First-principles data

Formula; Symmetry; System; Functional; Remark; Result
Sc2AsO; R-3m; Si_As center, 1-in-7 replacement; DFT (r2SCAN); -; near-Fermi-level density of states (DOS, window half-width ≈ 0.4 eV) 0.363 states/eV per atom
La3In4Ge; I4/mcm; -; hybrid DFT (HSE06); doubtful: the cell's symmetry or starting geometry may have kept it from a lower structure; near-Fermi-level density of states (DOS, window half-width ≈ 0.4 eV) 0.507 states/eV per atom
Al8C3N4; R-3m; Se_C center (4-fold site), 1-in-12 replacement; r2SCAN+SOC; -; near-Fermi-level density of states (DOS, window half-width ≈ 0.4 eV) 0.049 states/eV per atom
gamma2-Mn5Al8; -; Cr_Al center (next to 9 Al and 3 Mn), 1-in-16 replacement; DFT (PBEsol); -; "near-Fermi-level density of states (DOS, window half-width ≈ 0.4 eV) 0.694 states/eV per atom; spin polarization around the Fermi energy -13.20 %; net μ_spin per cell 2.933 Bohr magnetons; highest spin moment of any atom 0.978 Bohr magnetons"